B_Si defect 2.6 Å beneath the Si/Ti-terminated (0001) surface of Ti$_{5}$Si$_{3}$ | BEEF-vdW on rescaled rev-vdW-DF2 geometries (remark: the same calculation in rev-vdW-DF2 missed its lab check on pure metals) | formation energy of substitutional B at the Si site relative to BH$_{3}$(g) − 3/2 H$_{2}$(g) and Si(s) 0.29 eV | segregation energy E$_{seg}$ with respect to the same type of site at a depth of 5.1 Å (negative if this site is favoured) -0.03 eV
B_Co defect 2.1 Å beneath the Al/Co-terminated (110) surface of CoAl, B relaxes off the site | r2SCAN+rVV10 on rescaled rev-vdW-DF2 geometries (remark: the same calculation in rev-vdW-DF2 missed its lab check on pure metals; the slab may have a lower magnetic state) | substitutional formation energy E$_{f}$ (μ_B from gaseous BH$_{3}$ minus 3/2 H$_{2}$, μ_Co from ferromagnetic solid Co) 0.83 eV
Ti-site Sb in amorphous Ti$_{42}$C$_{17}$N$_{41}$, mean over sites | r²SCAN (remark: not checked against measurements; a learned potential made the glass) | E$_{sub}$ (vs. bulk Sb and bulk Ti) 6.16 eV
Si-terminated IrSi(011) with one Ir atom 0.8 Å below the surface replaced by Ge, axes b < a < c, Ge relaxes off the site | BEEF-vdW on rescaled rev-vdW-DF2 geometries (remark: the same calculation in rev-vdW-DF2 missed its lab check on pure metals; metastable, as the impurity lies lower away from the site) | substitution energy of Ge for Ir relative to bulk Ge and bulk Ir 0.92 eV
Si_Ti in γ-TiAl(110) (Al termination, site depth 1.3 Å), indices of the four-atom cell | rev-vdW-DF2 (remark: this method missed its lab check on pure metals) | substitution energy of Si for Ti relative to bulk Si and bulk Ti -0.20 eV | segregation energy E$_{seg}$ with respect to the same type of site at a depth of 4.2 Å (negative if this site is favoured) -0.21 eV
F in place of one Si atom 6.1 Å below the Si-terminated CoSi2(111) surface | BEEF-vdW on rescaled rev-vdW-DF2 geometries (remark: the same calculation in rev-vdW-DF2 missed its lab check on pure metals; the thin clean slab is slightly more stable with its upper planes slid) | F-for-Si substitutional energy with μ(F) = E(HF, gas) − ½E(H$_{2}$, gas) and μ(Si) = E(solid Si) per atom 2.78 eV
Sb_W defect 4.6 Å below the W(100) surface | RPBE on rescaled rev-vdW-DF2 geometries (remark: the same calculation in rev-vdW-DF2 missed its lab check on pure metals) | formation energy of substitutional Sb at the W site relative to SbH$_{3}$(g) − 3/2 H$_{2}$(g) and W(s) 1.59 eV
S_Ir defect 2.2 Å below the Ir(111) surface | r2SCAN+rVV10 on rescaled rev-vdW-DF2 geometries (remark: the same calculation in rev-vdW-DF2 missed its lab check on pure metals) | E$_{f}$(S_Ir) referenced to H$_{2}$S(g) − H$_{2}$(g) and solid Ir 1.97 eV | segregation energy E$_{seg}$ with respect to the same type of site at a depth of 4.4 Å (negative if this site is favoured) -0.67 eV
Pt substituting for one Ru atom 0.8 Å beneath the stepped Ru(10$\bar{1}$5) surface | r2SCAN+rVV10 on rescaled rev-vdW-DF2 geometries (remark: the same calculation in rev-vdW-DF2 missed its lab check on pure metals) | substitution energy of Pt for Ru relative to bulk Pt and bulk Ru -0.55 eV | segregation energy E$_{seg}$ with respect to the same type of site at a depth of 3.9 Å (negative if this site is favoured) -0.51 eV
Nb in place of one Ru atom 1.3 Å below the Al-terminated RuAl(100) surface | RPBE on rescaled rev-vdW-DF2 geometries (remark: the same calculation in rev-vdW-DF2 missed its lab check on pure metals) | substitution energy of Nb for Ru relative to bulk Nb and bulk Ru 1.43 eV | segregation energy E$_{seg}$ with respect to the same type of site at a depth of 4.3 Å (negative if this site is favoured) 0.95 eV
one O-for-Si substitution 4.4 Å deep in tetragonal WSi$_{2}$(112) with Si termination, O relaxes off the site | r2SCAN+rVV10 on rescaled rev-vdW-DF2 geometries (remark: the same calculation in rev-vdW-DF2 missed its lab check on pure metals) | E$_{f}$(O_Si) referenced to H$_{2}$O(g) − H$_{2}$(g) and solid Si 3.55 eV
I in place of one Co atom in the top plane of the ferromagnetic Co(0001) surface, I relaxes off the site | r2SCAN+rVV10 on rescaled rev-vdW-DF2 geometries (remark: the same calculation in rev-vdW-DF2 missed its lab check on pure metals) | substitution energy with I referenced to HI(g) − ½ H$_{2}$(g) and Co to ferromagnetic bulk Co -1.35 eV | segregation energy E$_{seg}$ with respect to the same type of site at a depth of 4.0 Å (negative if this site is favoured) -4.63 eV
substitutional Cl on one Al site 4.0 Å below the Al-terminated Al₃Ta(110) surface | BEEF-vdW on rescaled rev-vdW-DF2 geometries (remark: the same calculation in rev-vdW-DF2 missed its lab check on pure metals) | Cl-for-Al substitutional energy with μ(Cl) = E(HCl, gas) − ½E(H$_{2}$, gas) and μ(Al) = E(solid Al) per atom 3.84 eV
stepped Mo(321) with one top-plane Mo atom replaced by Mg | rev-vdW-DF2 (remark: this method missed its lab check on pure metals) | substitution energy of Mg for Mo relative to bulk Mg and bulk Mo -0.86 eV | segregation energy E$_{seg}$ with respect to the same type of site at a depth of 4.0 Å (negative if this site is favoured) -1.64 eV
P_Ni defect 0.2 Å beneath the Al/Ni-terminated (110) surface of NiAl, P relaxes off the site | RPBE on rescaled rev-vdW-DF2 geometries (remark: the same calculation in rev-vdW-DF2 missed its lab check on pure metals) | substitutional formation energy E$_{f}$ (μ_P from gaseous PH$_{3}$ minus 3/2 H$_{2}$, μ_Ni from ferromagnetic solid Ni) 0.54 eV | segregation energy E$_{seg}$ with respect to the same type of site at a depth of 4.2 Å (negative if this site is favoured) -1.76 eV
O_Si defect 4.9 Å beneath the Ni/Si-terminated (111) surface of NiSi, axes b < a < c, O relaxes off the site | RPBE on rescaled rev-vdW-DF2 geometries (remark: the same calculation in rev-vdW-DF2 missed its lab check on pure metals; a whole plane shifted sideways, so it may depend on the slab's size) | E$_{f}$(O_Si) referenced to H$_{2}$O(g) − H$_{2}$(g) and solid Si 3.16 eV